Simulation summary

Compound, Symmetry, System, Method, Result
Li2ThS3 (lithium thorium sulfide), C2/m, -, HSE06, computed min. direct gap 3.39 eV
Zn2Ni3O8 (zinc nickel oxide), C2/m, -, strained cells' stresses (r2SCAN+U), longitudinal elastic constant supplied to AMSET 248 GPa
RbBaBi intermetallic, P4/nmm, -, r²SCAN, atomic volume 53.6 Å3/atom
Ca2SnO4 (calcium tin oxide), Pbam, -, HSE06, "κph(300 K) along a from HSE06 Boltzmann transport calculations 7.97 W/(m K); lattice contribution to the thermal conductivity along b at 300 K (Boltzmann transport, HSE06 hybrid functional) 8.21 W/(m K); phonon thermal conductivity along c at 300 K from Boltzmann transport calculations with the HSE06 hybrid functional 15.85 W/(m K); thermal-conductivity-weighted median phonon mean free path at 300 K from HSE06 BTE calculations 30.9 nm; average lattice thermal conductivity without isotope scattering at 300 K from the Boltzmann transport equation using HSE06 10.83 W/(m K); τ_4ph⁻¹/τ_tot⁻¹ for heat-carrying phonons at T = 300 K (HSE06, Boltzmann equation) 6.0 %"
Ti3W intermetallic, P21/m, -, r²SCAN, bulk modulus B 137 GPa
AgInSi2AsP3, P1, -, r²SCAN, atomic volume 21.4 Å3/atom
CdZn2BeTe4, P-4m2, carriers: both, "HSE06 with spin-orbit coupling where it matters, over all directions", average electron effective mass 0.15 mₑ
ordered Sc0.5Al0.5N, Pna21, -, r²SCAN, high-frequency dielectric constant 5.36; min ω_opt(Γ) 164 cm^-1; highest Γ-point phonon frequency including LO–TO splitting 843 cm^-1; mean polar phonon frequency 448 cm^-1